{"compound": "NbCo5Ga4", "space_group": "P4/mmm", "method": "DFT-r2SCAN", "avg. Bader charge (Nb) [e]": 0.91, "avg. Bader charge (Co) [e]": -0.40, "avg. Bader charge (Ga) [e]": 0.28}
{"compound": "YScRh", "space_group": "P2₁/m", "method": "DFT-r2SCAN", "avg. Bader charge (Y) [e]": 1.46, "avg. Bader charge (Sc) [e]": 1.33, "avg. Bader charge (Rh) [e]": -2.78}
{"compound": "FePO4·H2O", "space_group": "C2/c", "method": "r2SCAN+U", "avg. Bader charge (Fe) [e]": 2.03, "avg. Bader charge (H) [e]": 0.66, "avg. Bader charge (P) [e]": 3.89, "avg. Bader charge (O) [e]": -1.45}
{"compound": "Sr₂Pd₄Sn₃", "space_group": "Cmce", "method": "DFT-r2SCAN", "avg. Bader charge (Sr) [e]": 1.36, "avg. Bader charge (Pd) [e]": -0.77, "avg. Bader charge (Sn) [e]": 0.12}